| Crystal | Symmetry | Case | Method | Remark | Result |
|---|---|---|---|---|---|
| Ru2PtCuAl2 | Cmmm | neutral antisite Ru on the Cu sublattice (Ru_Cu), 24-atom supercell | v2-sregTM | - | DOS near E_F (about ±0.4 eV) 0.727 states/eV per atom |
| CdZn3STe3 | Pm | neutral Zn vacancy (V_Zn) (site 3 of 3), 32-atom supercell | DFT (LDA) | - | computed largest gap near E_F 0.934 eV; computed gap between the highest occupied and lowest unoccupied levels 0.000 eV |
| La2PdCu3Al4 | C222 | Ag at the Cu position (Ag_Cu) (4-fold site), site fraction 1/9 | optB86b-vdW | - | DOS near E_F (about ±0.4 eV) 0.659 states/eV per atom |
| In4AsSb3 | Pm | neutral Sb interstitial, 32-atom cell | BEEF-vdW | - | computed gap between the highest occupied and lowest unoccupied levels 0.000 eV |
| Co7Ga3(110) surface | C2/m | 7.6 Å thick film | optPBE-vdW | - | DOS near E_F (about ±0.2 eV) 1.140 states/eV per atom; spin polarization near E_F -60.64 %; largest atomic spin magnetic moment 1.744 μ_B |
| Cs3SbTe3 | R3m | - | PBEsol+D3(BJ) | - | computed VBM–CBM gap 1.24 eV |
| Ga4Ge2SeS | I-4 | - | mBEEF | doubtful: the cell isn't fully relaxed | conduction-band effective mass 0.06 m₀ |
| AgBi3Te4 | I4/mmm | - | DFT-PBEsol | - | V/N 30.7 Å3/atom |